Q³ α-cristobalite SiO2(101) surface (4.9 SiOH nm⁻²), band of the C-C stretch of CH2 bonded to C and O (mixed with the rock of CH2 bonded to C and O; one mode per cell) at the reacting site after the step O-HfCl3* + glycol → O-HfCl2(OCH2CH2OH)* + HCl (earlier: HfCl4 binds at O-H and loses Cl as HCl), in-plane cell area of 1.6 nm² | rev-vdW-DF2 (remark: not checked against measurements; the product may have lower forms) | infrared intensity (per cell, field normal to the surface): 51 km/mol
Si(100)-(2×1), with one H on each dimer atom, band of the C-C stretch of CH bonded to two C (mixed with the bend of CH bonded to two C; the 3rd highest in wavenumber of 3 such; one mode per cell) at the reacting site after the step Si-H* + CoCp2 → Si-C5H5* + CoH(C5H5), 1.2 nm² cell | PBEsol (remark: not checked against measurements; the product may have lower forms) | infrared intensity (per cell, field normal to the surface): 0.0 km/mol
β-Si3N4(0001) with 6.0 NH2/nm² and 6.0 NH/nm², band of the twist of NH2 bonded to two Si (mixed with the Mo-N stretch of N bonded to Mo and Si; one mode per cell) at the reacting site after the step N-H* + MoCl5 → N-MoCl4* + HCl, in-plane cell area of 1.5 nm² | rev-vdW-DF2 (remark: not checked against measurements; other bonds also changed, which the equation doesn't show; the product may have lower forms) | infrared intensity (per cell, field normal to the surface): 30 km/mol